{"formula": "Sn₂NiRuNb₂", "sg": "I4̄2d, #122", "xc": "DFT-PBEsol", "atomic volume [Å³/atom]": 18.4}
{"formula": "zinc-blende CdSe", "sg": "F-43m", "case": "+3% biaxial strain in the (111) plane", "xc": "DFT (r2SCAN)", "lattice constant a [angstrom]": 6.209, "density ρ [g/cc]": 5.321, "⟨dNN⟩ [angstrom]": 2.668, "shortest Cd–neighbor distance in the first coordination shell [angstrom]": 2.668, "maximum distance from Cd to its first-shell neighbors [angstrom]": 2.697, "out-of-plane strain normal to (111) [%]": -2.645, "measured": "unstrained CdSe (cubic, F-43m): a = 6.05 Å (300 K); unstrained CdSe (zincblende, F-43m): density 5.74 g/cm³ (300 K)"}